First-principles data

A P-for-Te substitution (3-fold site) in rhombohedral Fe3Te4 in R-3, no. 148 (1 in 16) was studied in r2SCAN meta-GGA, where its electronic density of states near the Fermi level (within about 0.4 eV) equals 0.569 states/eV per atom, its spin polarization near the Fermi level equals 3.99 %, its total magnetic moment per cell equals 28.16 Bohr magnetons and its maximum spin magnetic moment on a single atom equals 2.743 Bohr magnetons.